Calculated properties

Task: estimate the HSE result for rhombohedral AlScMgO4 (R3m).
Answer: computed direct gap Eg^dir 6.15 eV

Task: estimate the HSE result for GeSiSe3 (P21/c).
Answer: computed direct gap Eg^dir 2.48 eV

Task: estimate the HSEsol result for tetragonal Ca5Se4S (I-4m2).
Answer: computed direct gap Eg^dir 3.52 eV, computed E_gap with SO coupling 3.28 eV, ρ 3.11 g/cm^3 and E_hull (compound itself excluded from the hull) 300 meV per atom

Task: estimate the HSE result for pyrite-type MgSe2 (Pa-3).
Answer: computed direct gap Eg^dir 2.83 eV

Q: What does HSE give for orthorhombic CuHoPbSe3 (Pnma) (remark: 4f levels left out)?
A: The computed direct gap Eg^dir is 2.15 eV.

Q: What does HSE give for monoclinic Bi2O6S (C2/c)?
A: The computed direct gap Eg^dir is 4.35 eV.

Task: estimate the HSE result for trigonal InGeSe3 (P-31m).
Answer: computed direct gap Eg^dir 1.84 eV

Task: estimate the HSE06+D3 result for CuZn2GaTe4 (I-42m).
Answer: computed direct gap Eg^dir 1.91 eV, computed E_gap with SO coupling 1.62 eV, ρ 5.98 g/cm^3 and E_hull (compound itself excluded from the hull) 4 meV per atom

Task: estimate the HSE result for monoclinic Zn2CaTe3 (Cc).
Answer: computed direct gap Eg^dir 2.45 eV and computed E_gap with SO coupling 2.23 eV

Q: What does HSE give for tetragonal CdBeGe2P4 (I-4)?
A: The computed direct gap Eg^dir is 2.01 eV, the computed E_gap with SO coupling is 1.68 eV, the ρ is 4.08 g/cm^3 and the E_hull (compound itself excluded from the hull) is 46 meV per atom.

Q: What does HSE give for orthorhombic Ti2CdO5 (Cmcm)?
A: The computed direct gap Eg^dir is 4.35 eV.

Q: What does r2SCAN+U give for triclinic LiCoPO5H (P-1)?
A: The computed direct gap Eg^dir is 2.73 eV.

Task: estimate the r2SCANh result for rhombohedral PrBa2SbO6 (R-3) (remark: 4f levels left out).
Answer: computed direct gap Eg^dir 5.79 eV

Task: estimate the HSE result for monoclinic CuGdS2 (P2_1/c).
Answer: computed direct gap Eg^dir 2.19 eV

Q: What does HSE give for cubic spinel Ga2ZnO4?
A: The computed direct gap Eg^dir is 4.61 eV and the computed E_gap with SO coupling is 4.40 eV.

Q: What does HSE give for tetragonal SnBeP2 (I-42d)?
A: The computed direct gap Eg^dir is 1.73 eV.

Q: What does HSE give for tetragonal BaNa2GeO4 (I-42m)?
A: The computed direct gap Eg^dir is 5.35 eV.

Task: estimate the r2SCANh result for rhombohedral HfCaN2 (R-3m).
Answer: computed direct gap Eg^dir 2.30 eV, computed E_gap with SO coupling 1.41 eV, ρ 7.89 g/cm^3 and E_hull (compound itself excluded from the hull) -188 meV per atom

Task: estimate the HSE result for orthorhombic FeMgO4 (Cmcm).
Answer: computed direct gap Eg^dir 2.87 eV

Q: What does HSE give for triclinic Ga2GeO5 (P-1)?
A: The computed direct gap Eg^dir is 4.70 eV, the computed E_gap with SO coupling is 4.62 eV, the ρ is 5.72 g/cm^3 and the E_hull (compound itself excluded from the hull) is 17 meV per atom.
In the lab, Ga2GeO5 (Pnnm) shows a density of 4.98 g/cm³.

Task: estimate the r2SCANh result for Dion–Jacobson layered perovskite Ta3Ba2CsO10.
Answer: computed direct gap Eg^dir 3.66 eV, computed E_gap with SO coupling 3.27 eV, ρ 7.42 g/cm^3 and E_hull (compound itself excluded from the hull) -5 meV per atom

Task: estimate the HSE result for orthorhombic Ta3O7F (Cmm2).
Answer: computed direct gap Eg^dir 4.63 eV

Q: What does HSE give for monoclinic Ga4SrO7 (C2/c)?
A: The computed direct gap Eg^dir is 4.36 eV and the computed E_gap with SO coupling is 4.36 eV.

Task: estimate the HSE result for anatase TiO2.
Answer: computed direct gap Eg^dir 3.99 eV
Experimentally, it has a smallest direct gap of 3.5 eV (anatase).